Simulation summary

[DFT-PBE] Ba2Ag2CSe (P-6m2, No. 187), external pressure of 0.5 GPa (remark: doubtful): density of states N(E) averaged over approximately E_F ± 0.2 eV = 0.103 states/eV per atom